Calculated properties

LDA against the same mixture relaxed again predicts that Zr2CuSb3 (P-4m2) (compare: mixture) has an energy above the competing phase assemblage in the local-density approximation of 72 meV/atom.
LDA against the same mixture relaxed again predicts that Co5Ni3Al18 (Cm) (compare: mixture) has an energy above the competing phase assemblage in the local-density approximation of 2 meV/atom.